Computed values

Formula	Space group	System	Functional	Remark	Result
monoclinic VAsP	C2/m, monoclinic	-	WC	-	formation enthalpy -0.53 eV/atom
tetragonal CuAl3P2Se2	P-4m2, tetragonal	-	LDA	-	single-crystal elastic constant C13 68.04 GPa; single-crystal elastic constant C33 116.4 GPa; single-crystal elastic constant C44 48.17 GPa; Poisson's ratio from the Hill-averaged bulk and shear moduli 0.308; vL (polycrystal) 6.035 km s⁻¹; polycrystalline transverse sound velocity 3.178 km s⁻¹
tetragonal BeCdHg2Te4	I-4, tetragonal	-	HSE06	-	ρ_calc 6.815 g/cm³; ⟨dNN⟩ 2.603 Å; lattice parameter along the a axis 6.319 Å; unit-cell edge length c 12.61 Å; average distance d_avg from Cd to the 4 nearest atoms 2.824 Å; average distance d_avg from Hg to the 4 nearest atoms 2.842 Å
Sn7C3	Imm2	-	r2SCAN	-	V/N 22.8 Å³ per atom
rhombohedral ordered PbS0.25Se0.5Te0.25	R3m, rhombohedral	-1.5% equibiaxial strain in (11-20)	r2SCAN	without LO-TO splitting	maximum zone-center phonon frequency (no LO-TO splitting) 203 1/cm
trigonal Ta3TiW2C3	P3m1, trigonal	-	PET-OMat-S (machine-learned potential)	doubtful: the cell is unstable against strain in DFT	single-crystal elastic constant C44 90.12 GPa; Poisson's ratio from the Hill-averaged bulk and shear moduli 0.287; vL (polycrystal) 5.359 km s⁻¹; polycrystalline transverse sound velocity 2.930 km s⁻¹; Debye temperature from elastic wave velocities 410.0 K
tetragonal Co2AlGe	P4/mmm, tetragonal	same cell size and shape as Co2AlSi	GAM	-	frequency of the lowest Γ-point optical mode (negative values denote imaginary frequencies) 178.3 1/cm
tetragonal ordered CdS0.5Se0.25Te0.25	I-4m2, tetragonal	external pressure of 1.5 GPa	PBEsol	-	V/N 21.8 Å³ per atom